DFT results

[r2SCAN+rVV10] US2Cl2 (C2/m): spacing between the uppermost valence band and the next one of like spin = 0.00 eV
[r2SCAN+U] Ba3Cr2MoO9 (P6_3/mmc, hexagonal): spacing between the uppermost valence band and the next one of like spin = 0.00 eV
[r2SCAN] CsPbPdF6 (Imma, orthorhombic): spacing between the uppermost valence band and the next one of like spin = 0.00 eV
[r2SCAN+rVV10] CsCmTe2 (R-3m, rhombohedral): spacing between the uppermost valence band and the next one of like spin = 0.00 eV